Crystal; System; Functional; Result
transition state for the gas-phase protolysis reaction InH2F + H2 → InH3 + HF; singlet path; ωB97X-D3(BJ); "magnitude of the imaginary vibrational frequency 1002 cm-1; bond length d_In–H of the additional bond between the two reacting species 2.04 Å; order of the additional indium-hydrogen bond between the two reacting species from Mayer analysis 0.15; Hirshfeld group charge Q of the atoms originating from the first reactant 0.02 e"
protolysis transition state (NbI5 + CH3CH(CH3)OH → Nb(CH3CH(CH3)O)I4 + HI, gas phase); singlet path; ωB97X-D3(BJ); "magnitude of the imaginary vibrational frequency 962 cm-1; Hirshfeld group charge Q of the atoms originating from the first reactant -0.02 e"
transition structure for forming SnCl3 and SiCl4 from SnCl4 and SiCl3 by gas-phase abstraction; doublet path; ωB97X-D3(BJ); "magnitude of the imaginary vibrational frequency 318 cm-1; Hirshfeld group charge Q of the atoms originating from the first reactant -0.04 e; net unpaired spin population on the atoms from the first reactant 0.38"
transition state for the gas-phase protolysis reaction AlHCl2 + H2 → AlH2Cl + HCl; singlet path; ωB97X-D3(BJ); "magnitude of the imaginary vibrational frequency 708 cm-1; bond length d_Al–H of the additional bond between the two reacting species 1.96 Å; order of the additional aluminum-hydrogen bond between the two reacting species from Mayer analysis 0.15; Hirshfeld group charge Q of the atoms originating from the first reactant 0.01 e"